DFT results

cubic Y2O3 (Ia-3), Sb on Y's site, charge +1, spin 1/2, on the Y site with 6 O at a mean 2.28 Å, about C3 symmetry, nucleus: Y with 6 O at 2.24 to 2.32 Å, 4.02 Å from the atom with the most spin, mean of 3 alike; HSE06 (remark: this charge is never the stable one; the isotropic part lacks core polarization); principal ⁸⁹Y hyperfine value (smallest in size) -2.89 MHz; principal ⁸⁹Y hyperfine value (middle in size) -2.94 MHz; principal ⁸⁹Y hyperfine value (largest in size) -4.01 MHz